Calculated properties

r2SCAN gives CoCuIrTi [F-43m, no. 216] a density of states within about 0.2 eV of the Fermi level of 0.920 states/eV per atom, a mean Fermi velocity of 2.220 10⁵ m/s and a largest spin moment on one atom of 1.444 μB. r2SCAN gives titanium oxybromide [Pmmn, no. 59] a density of states within about 0.2 eV of the Fermi level of 0.544 states/eV per atom. r2SCAN gives Te4Ti5 [I4/m, no. 87] (under 1.5 GPa pressure) (remark: doubtful: the average over energy may be far from the value at the Fermi level itself, and can even change the other way) a density of states within about 0.2 eV of the Fermi level of 0.703 states/eV per atom. PBEsol gives C3Ti2V2 [C2/m, no. 12] (ε_biax = -0.75% in the (001) plane) a density of states within about 0.2 eV of the Fermi level of 0.405 states/eV per atom, an energy relative to the unstrained cell of 1.860 meV/atom and a mean in-plane stress, positive in tension of -3.668 GPa. MS1 predicts that As2SSc3 [P-3m1, no. 164] has a density of states within about 0.2 eV of the Fermi level of 0.289 states/eV per atom. r2SCAN predicts that AgGe2Zr [P4/nmm, no. 129] (remark: doubtful) has a density of states within about 0.2 eV of the Fermi level of 0.435 states/eV per atom. SCAN predicts that AlB2N5Sc2 [R3m, no. 160] (under 1.5 GPa pressure) has a density of states within about 0.2 eV of the Fermi level of 0.410 states/eV per atom. HISS predicts that Mg2CoAl [P63/mmc] has a density of states within about 0.2 eV of the Fermi level of 0.526 states/eV per atom.